rev-vdW-DF2 predicts that SiCl3(ads) on Si-terminated TiSi2(111), C54 phase has a nearest-neighbour Si_ads–Ti_surf distance of 2.61 Å, a shortest Si_ads–Si_surf distance of 2.92 Å and a max. Cl-Si bond length (adsorbate) of 2.13 Å.